Simulation summary

1. single gas-phase pair of neutral Sn and Xe atoms, lowest electronic state found, head-on collision, by centre-of-mass energy: scalar-relativistic PBE0 (remark: not checked against measurements) distance of closest approach at 1 eV 2.537 angstrom, distance of closest approach at 3 eV 2.275 angstrom, distance of closest approach at 10 eV 1.949 angstrom, distance of closest approach at 30 eV 1.632 angstrom, distance of closest approach at 100 eV 1.288 angstrom, distance of closest approach at 300 eV 1.013 angstrom
2. beta-Si3N4 [P6_3/m], complex of Mg replacing Si and a vacant N site (Mg_Si–Va_N), charge -2, spin 1/2, on the N site with 3 Si at a mean 1.73 Å, about Cs symmetry, nucleus: Mg with 3 N at 1.99 to 2.00 Å, part of the defect, 2.72 Å from the atom with the most spin: r²SCAN on HSE06 geometries (remark: the isotropic part lacks core polarization) ²⁵Mg isotropic hyperfine coupling constant 1.16 MHz, magnesium-25 anisotropic HFCC b defined by A∥ = a_iso + 2b -1.14 MHz